First-principles data

Na₂PtBr₆ (space group No. 148) / r2SCAN+rVV10 / electron density of states mass 3.9 m_e / effective density of conduction states at 300 K 1.9e+20 per cm³ / distance to the next conduction band 0.28 eV / hole mass 5.3 m_e / hole density of states mass 9.5 m_e / effective density of valence states at 300 K 7.3e+20 per cm³
TbCo₂In (space group No. 51) / r²SCAN / states at the Fermi level 0.57 per eV per atom